Simulation summary

binary-encounter-Bethe (BEB) theory on G0W0 levels//ωB97X-D3(BJ) gives gaseous InMe3(py) (name: trimethyl(pyridine)indium) (remark: not checked against measurements) a total ionization cross section at an incident electron energy of 70 eV of 28.4 Å², a total ionization cross section at an incident electron energy of 100 eV of 27.5 Å², a total ionization cross section at an incident electron energy of 200 eV of 21.9 Å², a total ionization cross section at an incident electron energy of 500 eV of 13.0 Å² and a total ionization cross section at an incident electron energy of 1000 eV of 7.90 Å². binary-encounter-Bethe (BEB) theory on G0W0 levels//ωB97X-D3(BJ) gives gaseous MoSF2 (name: difluorosulfidomolybdenum) (remark: not checked against measurements) a total ionization cross section at an incident electron energy of 70 eV of 10.5 Å², a total ionization cross section at an incident electron energy of 100 eV of 10.5 Å², a total ionization cross section at an incident electron energy of 200 eV of 8.79 Å², a total ionization cross section at an incident electron energy of 500 eV of 5.41 Å² and a total ionization cross section at an incident electron energy of 1000 eV of 3.35 Å². binary-encounter-Bethe (BEB) theory on G0W0 levels//ωB97X-D3(BJ) gives gaseous PbI3 (name: lead triiodide) (remark: not checked against measurements; too low, as an outer core shell is left out) a total ionization cross section at an incident electron energy of 70 eV of 20.8 Å², a total ionization cross section at an incident electron energy of 100 eV of 18.7 Å², a total ionization cross section at an incident electron energy of 200 eV of 13.2 Å², a total ionization cross section at an incident electron energy of 500 eV of 7.13 Å² and a total ionization cross section at an incident electron energy of 1000 eV of 4.17 Å². binary-encounter-Bethe (BEB) theory on G0W0 levels//ωB97X-D3(BJ) predicts that gaseous ZnCl(iPr-amd) (name: chloro(N,N'-diisopropylacetamidinato)zinc) (remark: not checked against measurements) has a total ionization cross section at an incident electron energy of 70 eV of 32.2 Å², a total ionization cross section at an incident electron energy of 100 eV of 31.6 Å², a total ionization cross section at an incident electron energy of 200 eV of 25.7 Å², a total ionization cross section at an incident electron energy of 500 eV of 15.6 Å² and a total ionization cross section at an incident electron energy of 1000 eV of 9.60 Å². binary-encounter-Bethe (BEB) theory on G0W0 levels//ωB97X-D3(BJ) gives gaseous SiMe3(dmp) (name: (3-dimethylaminopropyl)trimethylsilane) (remark: not checked against measurements) a total ionization cross section at an incident electron energy of 70 eV of 30.7 Å², a total ionization cross section at an incident electron energy of 100 eV of 29.6 Å², a total ionization cross section at an incident electron energy of 200 eV of 23.0 Å², a total ionization cross section at an incident electron energy of 500 eV of 13.3 Å² and a total ionization cross section at an incident electron energy of 1000 eV of 8.01 Å². binary-encounter-Bethe (BEB) theory on G0W0 levels//ωB97X-D3(BJ) gives gaseous P(OH) (name: hydroxophosphorus) (remark: not checked against measurements) a total ionization cross section at an incident electron energy of 70 eV of 5.64 Å², a total ionization cross section at an incident electron energy of 100 eV of 5.44 Å², a total ionization cross section at an incident electron energy of 200 eV of 4.28 Å², a total ionization cross section at an incident electron energy of 500 eV of 2.50 Å² and a total ionization cross section at an incident electron energy of 1000 eV of 1.51 Å². binary-encounter-Bethe (BEB) theory on Hartree-Fock orbitals with an ωB97M-V threshold gives gaseous Se(OH)(OtBu) (name: (tert-butoxo)(hydroxo)selenium) (remark: not checked against measurements) a total ionization cross section at an incident electron energy of 70 eV of 17.0 Å², a total ionization cross section at an incident electron energy of 100 eV of 16.8 Å², a total ionization cross section at an incident electron energy of 200 eV of 13.5 Å², a total ionization cross section at an incident electron energy of 500 eV of 8.05 Å² and a total ionization cross section at an incident electron energy of 1000 eV of 4.90 Å². binary-encounter-Bethe (BEB) theory on G0W0 levels//ωB97X-D3(BJ) gives gaseous Ti(MeCp)F3 (name: trifluoro(methylcyclopentadienyl)titanium) (remark: not checked against measurements) a total ionization cross section at an incident electron energy of 70 eV of 19.9 Å², a total ionization cross section at an incident electron energy of 100 eV of 20.2 Å², a total ionization cross section at an incident electron energy of 200 eV of 17.0 Å², a total ionization cross section at an incident electron energy of 500 eV of 10.5 Å² and a total ionization cross section at an incident electron energy of 1000 eV of 6.51 Å².